r²SCAN+rVV10 run on dehydrated a-SiO₂ surface carrying free OH groups (1.4 per nm²) alongside strained, exposed Si atoms, Hf atom (bonded to 4 F, and to 3 O of the surface) of intact adsorbed HfF4, adsorption density 0.69 nm⁻² (remark: one small patch, and a learned potential made the glass; the surface is metastable, as it has a lower form; partly dissociated, with a bond stretched by over 18%; at best metastable, as a reacted form is lower) finished: Hf-F bond length (min) = 1.90 angstrom, d_max(Hf–F) = 2.33 angstrom, minimum adsorbate–substrate bond length d(Hf–O) = 2.21 angstrom, longest Hf–O bond length to the surface = 2.40 angstrom, z coordinate relative to the highest non-hydrogen atom of the slab without adsorbate = -0.6 angstrom
r²SCAN+rVV10 run on bare Cu(111), Hf atom (bonded to 4 F, and to 2 Cu of the surface) of intact adsorbed HfF4, coverage 1.14 per nm² finished: Hf-F bond length (min) = 1.88 angstrom, d_max(Hf–F) = 1.99 angstrom, minimum adsorbate–substrate bond length d(Hf–Cu) = 2.94 angstrom, longest Hf–Cu bond length to the surface = 2.95 angstrom, z coordinate relative to the highest non-hydrogen atom of the slab without adsorbate = 2.6 angstrom
r²SCAN+rVV10 run on fluorinated monoclinic HfO2(-111), with 18.3 F per nm², surface Hf atom (bonded to 4 F and 4 O; 2.2 Å below the adsorbate-free surface's top heavy atom) beside intact adsorbed Mo(CO)6, coverage 0.76 per nm² (remark: the surface is metastable, as it has a lower form; a bond of the surface opens) finished: Hf-F bond length (min) = 1.89 angstrom, d_max(Hf–F) = 2.23 angstrom, Hf-O bond length (min) = 2.10 angstrom, d_max(Hf–O) = 2.40 angstrom
r²SCAN+rVV10 run on NH₂- and NH-covered beta-phase Si₃N₄(0001) (6.0 and 6.0 per nm², respectively), Hf atom (bonded to 4 F, and to N of the surface) of intact adsorbed HfF4, adsorption density 0.67 nm⁻² finished: Hf-F bond length (min) = 1.89 angstrom, d_max(Hf–F) = 1.97 angstrom, r(Hf_ads–N_surf) = 2.24 angstrom, z coordinate relative to the highest non-hydrogen atom of the slab without adsorbate = 1.9 angstrom
r²SCAN+rVV10 run on TiN(111), with a full layer of O in the places of the next N, and H on one O in three, Hf atom (bonded to 4 F, and to O of the surface) of intact adsorbed HfF4, coverage 1.08 per nm² (remark: an idealized termination) finished: Hf-F bond length (min) = 1.90 angstrom, d_max(Hf–F) = 1.94 angstrom, r(Hf_ads–O_surf) = 2.22 angstrom, z coordinate relative to the highest non-hydrogen atom of the slab without adsorbate = 2.3 angstrom